Simulation summary

Compound & Symmetry & System & Theory & Remark & Result \\
\hline
Li$_{4}$SO$_{3}$ & P3m1 & - & r2SCAN meta-GGA & doubtful: the gap is so narrow that the bands may be inverted & average electron effective mass 0.60 m0 \\
tungsten sulfide selenide & C2/m & - & PBE+D3(BJ) & - & volume per atom 18.7 Å³ per atom \\
RbK5Cl6 & C2/m & - & DFT (PBE) & - & theoretical band gap 5.23 eV \\
LiCrS$_{2}$ & C2/m & neutral missing Cr atom (V$_\text{Cr}$), pure-element reservoirs, 32-atom supercell & AM05 & doubtful: it includes the strain energy of another functional's geometry & defect formation enthalpy ΔH$_{f}$ 3.57 eV \\